At the GGA-PBEsol level, the IrGa3(100) surface (P42/mnm) (6.5 Å film) shows a mean nearest-neighbour (NN) spacing of 2.434 angstrom, a film thickness (nucleus to nucleus) of 4.583 angstrom and a minimum interatomic distance of 2.308 angstrom.